Simulation summary

[DFT (r2SCAN)] NiTa3S6(10-11) surface in No. 182, outermost layer S, subsurface Ta, S, S, Ta, S and Ni: work function φ = 4.5 eV